First-principles data

Formula, Space group, Case, Functional, Remark, Isotropic ²⁹Si hyperfine coupling a [MHz], Axial ²⁹Si hyperfine coupling b (A∥ = a + 2b) [MHz]
diamond cubic Si, Fd-3m, "Au on Si's site next to interstitial C, charge -2, spin 1/2, about Cs symmetry, nucleus: Si with 4 Si at 2.30 to 2.36 Å, 3.35 Å from the atom with the most spin, mean of 2 alike", DD-PBE0 on HSE06 geometries, another electronic state than HSE06's; the isotropic part lacks core polarization, -39.5, -5.51
4H-SiC, P63mc, "interstitial N, 4H polytype, charge +2, spin 1/2, about Cs symmetry, nucleus: Si with 4 C at 1.84 to 1.90 Å, 2.65 Å from the atom with the most spin", DD-PBE0 on HSE06 geometries, the isotropic part lacks core polarization, -42.0, -13.9
β-Si3N4, -, "As_Si, charge -2, spin 1/2, about C1 symmetry, nucleus: Si with 4 N at 1.64 to 1.78 Å, 3.54 Å from the atom with the most spin", PBEsol on HSE06 geometries, this charge is never the stable one; the isotropic part lacks core polarization, 2.42, -2.02